KP₃ (I4/mcm, #140), keeping the RbP₃ lattice by r2SCAN meta-GGA (remark: without LO-TO splitting) => highest phonon wavenumber at q = 0 (without LO–TO splitting) 814 cm-1
As₄Ga₂PSb₃ (Imm2, #44) by GGA-PBEsol (remark: without LO-TO splitting) => highest phonon wavenumber at q = 0 (without LO–TO splitting) 324 cm-1
Mg₂STe (P3m1, #156) by GGA-PBEsol (remark: without LO-TO splitting) => highest phonon wavenumber at q = 0 (without LO–TO splitting) 344 cm-1
Al₄Ga₂P₃Sb₃ (P-4m2, #115) by PET-MAD-S 1.6+D3(BJ) (machine-learned potential) (remark: without LO-TO splitting) => highest phonon wavenumber at q = 0 (without LO–TO splitting) 417 cm-1
V3SnN (Pm-3m) by GAM (remark: without LO-TO splitting) => highest phonon wavenumber at q = 0 (without LO–TO splitting) 590 cm-1
NiAlGa (Amm2), on the lattice of NiZnGa by GGA-PBEsol (remark: without LO-TO splitting) => highest phonon wavenumber at q = 0 (without LO–TO splitting) 397 cm-1
InRu₂Sn (P4/mmm, #123) by GGA-PBEsol (remark: without LO-TO splitting) => highest phonon wavenumber at q = 0 (without LO–TO splitting) 230 cm-1
Y3IrPd2Al3 (P-62m) by PET-OMat-S (machine-learned potential) (remark: without LO-TO splitting) => highest phonon wavenumber at q = 0 (without LO–TO splitting) 295 cm-1